Calculated properties

| Compound | Symmetry | Theory | Least direct gap by QSGW [eV] |
|---|---|---|---|
| BaPb2S3 | C2/m | QSGW | 2.65 |
| BaCd2Sb2 | P-3m1 | QSGW | 0.70 |